Relaxed structures from a DFT study of HfCp2Me2 adsorbed on bare monoclinic WO3(001)

They can include metastable forms and reference structures, such as a clean host or a free molecule. Learned potentials proposed many of the starting structures, and made any amorphous part.

A slab (C12H16HfO96W32), relaxed in r2SCAN+rVV10 with the first 64 atoms held:
157
Lattice="10.4162 0 0 -0.0416 10.4161 0 0 0 37" pbc="T T F"
O 4.424 1.112 5
O 9.318 1.441 5.007
O 9.612 6.32 5
O 4.089 6.649 5.007
W 4.149 1.048 6.661
W 9.277 1.123 6.662
O 8.126 4.812 6.746
O 2.88 4.854 6.699
W 4.048 6.331 6.662
W 9.336 6.256 6.661
O 2.897 10.02 6.746
O 8.067 10.062 6.699
O 2.665 2.281 6.782
O 5.561 5.127 6.781
O 7.852 7.489 6.782
O 0.332 10.335 6.781
O 7.856 2.3 7.171
O 0.109 2.528 7.24
O 5.28 2.561 7.194
O 0.368 5.108 7.168
O 2.628 7.508 7.171
O 5.297 7.737 7.24
O 0.051 7.769 7.194
O 5.555 10.316 7.168
W 1.564 3.659 7.407
W 6.673 3.763 7.408
W 6.751 8.867 7.407
W 1.444 8.971 7.408
O 9.296 0.739 8.964
O 3.805 1.02 8.976
O 4.067 5.947 8.964
O 8.992 6.228 8.976
O 1.916 3.687 9.095
O 6.723 4.072 9.104
O 7.103 8.895 9.095
O 1.494 9.28 9.104
W 4.215 0.994 10.665
W 9.344 1.102 10.664
O 0.459 2.131 10.727
O 5.624 2.179 10.667
O 8.207 2.538 10.728
O 0.05 4.708 10.725
W 9.402 6.202 10.665
W 4.115 6.31 10.664
O 5.646 7.339 10.727
O 0.395 7.387 10.667
O 2.978 7.746 10.728
O 5.237 9.916 10.725
O 3.039 2.491 11.233
O 5.211 4.751 11.222
O 2.626 5.152 11.223
O 8.226 7.699 11.233
O -0.018 9.959 11.222
O 7.813 10.36 11.223
W 1.601 3.622 11.293
W 6.707 3.693 11.293
O 7.883 5.107 11.284
W 6.788 8.83 11.293
W 1.478 8.902 11.293
O 2.654 10.315 11.284
O 4.554 1.029 12.857
O 9.432 1.367 12.868
O 9.741 6.237 12.857
O 4.203 6.575 12.868
O 6.737 3.27 13.002
O 1.22 3.581 12.99
O 1.503 8.462 12.977
O 6.415 8.803 12.992
W 4.176 0.961 14.557
W 9.484 0.952 14.559
O 3.074 4.716 14.567
O 8.321 4.673 14.634
W 4.214 6.177 14.56
W 9.383 6.209 14.561
O 7.915 7.33 14.646
O 3.1 9.866 14.605
O 8.275 9.933 14.626
O 0.521 10.3 14.617
O 2.737 2.117 14.667
O 5.743 5.094 14.668
O 7.948 2.096 15.069
O 5.31 2.509 15.106
W 6.82 3.533 15.066
O 0.497 5.123 15.087
O 2.717 7.295 15.103
O 0.06 7.709 15.125
O 5.312 7.671 15.137
O 5.689 10.336 15.104
O 0.138 2.455 15.167
W 1.582 3.623 15.191
W 1.586 8.755 15.18
W 6.762 8.819 15.194
O 3.901 0.897 16.74
O 4.198 5.833 16.701
O 9.479 0.649 16.769
O 9.078 6.088 16.761
O 1.935 3.649 16.895
O 6.925 3.817 16.904
O 7.083 8.752 16.9
O 1.629 9.139 16.871
W 4.188 0.918 18.442
W 4.186 6.137 18.401
W 9.499 0.876 18.481
W 9.406 6.175 18.455
O 0.402 7.363 18.59
O 3.049 7.594 18.567
O 0.484 2.13 18.704
O 5.684 2.076 18.698
O 8.295 2.352 18.775
W 6.863 3.558 18.777
O 5.364 9.929 18.756
O 5.404 4.705 18.855
O 0.197 4.786 18.861
O 5.605 7.268 18.86
O 3.138 2.364 19.037
O 8.019 10.19 19.008
O 8.052 4.954 19.142
O 8.272 7.511 19.111
O 0.181 9.972 19.121
W 1.645 3.552 19.223
O 2.869 5.061 19.163
W 1.63 8.731 19.194
W 6.798 8.749 19.236
O 2.844 10.21 19.164
O 1.66 8.371 20.849
H 9.744 2.271 20.859
O 6.597 3.431 20.886
O 1.487 3.464 20.915
O 6.651 8.787 20.93
H 8.614 0.849 20.96
H 4.545 3.749 21.086
H 5.566 5.223 21.14
H 9.887 4.691 21.295
C 5.488 4.176 21.431
C 9.192 1.596 21.514
H 5.647 0.448 21.811
H 7.615 5.945 21.966
H 9.927 1.057 22.117
C 9.386 4.642 22.248
H 5.513 4.138 22.526
Hf 7.674 2.808 22.613
C 8.189 5.287 22.604
C 6.077 0.841 22.72
H 7.89 10.059 22.895
C 7.292 0.411 23.297
H 4.583 2.339 23.406
H 0.295 3.263 23.369
C 9.821 3.871 23.354
C 5.526 1.837 23.558
C 7.853 4.895 23.924
C 8.883 4.035 24.394
C 7.511 1.163 24.472
H 6.998 5.234 24.491
C 6.414 2.049 24.636
H 8.359 1.071 25.133
H 6.274 2.746 25.448
H 8.933 3.589 25.375

A slab (C12H16HfO96W32, net moment 0.1 μB), relaxed in r2SCAN+rVV10 with the first 64 atoms held:
157
Lattice="10.4162 0 0 -0.0416 10.4161 0 0 0 37" pbc="T T F"
O 4.424 1.112 5
O 9.318 1.441 5.007
O 9.612 6.32 5
O 4.089 6.649 5.007
W 4.149 1.048 6.661
W 9.277 1.123 6.662
O 8.126 4.812 6.746
O 2.88 4.854 6.699
W 4.048 6.331 6.662
W 9.336 6.256 6.661
O 2.897 10.02 6.746
O 8.067 10.062 6.699
O 2.665 2.281 6.782
O 5.561 5.127 6.781
O 7.852 7.489 6.782
O 0.332 10.335 6.781
O 7.856 2.3 7.171
O 0.109 2.528 7.24
O 5.28 2.561 7.194
O 0.368 5.108 7.168
O 2.628 7.508 7.171
O 5.297 7.737 7.24
O 0.051 7.769 7.194
O 5.555 10.316 7.168
W 1.564 3.659 7.407
W 6.673 3.763 7.408
W 6.751 8.867 7.407
W 1.444 8.971 7.408
O 9.296 0.739 8.964
O 3.805 1.02 8.976
O 4.067 5.947 8.964
O 8.992 6.228 8.976
O 1.916 3.687 9.095
O 6.723 4.072 9.104
O 7.103 8.895 9.095
O 1.494 9.28 9.104
W 4.215 0.994 10.665
W 9.344 1.102 10.664
O 0.459 2.131 10.727
O 5.624 2.179 10.667
O 8.207 2.538 10.728
O 0.05 4.708 10.725
W 9.402 6.202 10.665
W 4.115 6.31 10.664
O 5.646 7.339 10.727
O 0.395 7.387 10.667
O 2.978 7.746 10.728
O 5.237 9.916 10.725
O 3.039 2.491 11.233
O 5.211 4.751 11.222
O 2.626 5.152 11.223
O 8.226 7.699 11.233
O -0.018 9.959 11.222
O 7.813 10.36 11.223
W 1.601 3.622 11.293
W 6.707 3.693 11.293
O 7.883 5.107 11.284
W 6.788 8.83 11.293
W 1.478 8.902 11.293
O 2.654 10.315 11.284
O 4.554 1.029 12.857
O 9.432 1.367 12.868
O 9.741 6.237 12.857
O 4.203 6.575 12.868
O 6.733 3.281 13.007
O 1.23 3.575 12.99
O 1.502 8.479 12.979
O 6.425 8.796 12.992
W 4.23 0.968 14.566
W 9.453 1.002 14.568
O 3.06 4.729 14.598
W 4.176 6.234 14.57
W 9.442 6.22 14.569
O 3.085 9.889 14.642
O 2.746 2.115 14.701
O 8.303 4.685 14.666
O 5.71 5.082 14.715
O 7.926 7.324 14.679
O 8.263 9.941 14.658
O 0.484 10.298 14.662
W 6.815 3.587 15.042
O 7.938 2.107 15.067
O 5.319 2.495 15.113
O 0.484 5.096 15.084
O 2.706 7.315 15.094
O 0.073 7.703 15.123
O 5.319 7.659 15.143
O 5.675 10.305 15.1
O 0.141 2.448 15.171
W 1.623 3.6 15.205
W 1.584 8.823 15.197
W 6.805 8.797 15.208
O 4.172 5.856 16.73
O 9.444 0.681 16.811
O 3.919 0.901 16.776
O 9.094 6.089 16.784
O 1.925 3.641 16.924
O 6.921 3.8 16.932
O 7.08 8.748 16.928
O 1.621 9.134 16.908
W 4.182 6.139 18.426
W 4.196 0.921 18.472
W 9.48 0.888 18.518
W 9.411 6.173 18.474
O 0.425 7.343 18.614
O 3.075 7.617 18.627
O 0.492 2.113 18.729
O 5.702 2.058 18.735
W 6.857 3.571 18.766
O 5.34 9.907 18.787
O 8.306 2.381 18.852
O 5.366 4.681 18.881
O 0.175 4.765 18.886
O 5.635 7.241 18.852
O 7.983 10.215 19.031
O 3.159 2.386 19.053
O 8.018 4.992 19.139
O 8.302 7.539 19.12
O 0.148 9.957 19.132
W 1.646 3.548 19.224
O 2.839 5.076 19.166
W 1.624 8.743 19.202
W 6.801 8.74 19.232
O 2.816 10.238 19.183
H 9.786 2.192 20.923
O 1.496 3.455 20.917
O 6.608 3.482 20.91
O 1.638 8.396 20.86
O 6.648 8.752 20.927
H 8.609 0.804 20.988
H 4.585 3.932 21.134
H 5.696 5.341 21.143
H 9.925 4.666 21.344
C 5.558 4.305 21.456
C 9.188 1.537 21.559
H 5.669 0.459 21.706
H 7.693 5.957 22.071
H 9.885 0.975 22.187
C 9.428 4.599 22.299
C 6.04 0.853 22.64
Hf 7.672 2.796 22.613
H 5.594 4.288 22.552
C 8.252 5.264 22.683
H 7.819 10.046 22.951
H 4.534 2.388 23.198
C 7.208 0.413 23.301
C 5.453 1.87 23.425
H 0.31 3.155 23.37
C 9.85 3.784 23.378
C 7.913 4.84 23.991
C 8.922 3.939 24.427
C 7.362 1.178 24.477
C 6.273 2.086 24.554
H 7.071 5.184 24.573
H 8.161 1.078 25.196
H 6.09 2.795 25.348
H 8.965 3.462 25.394
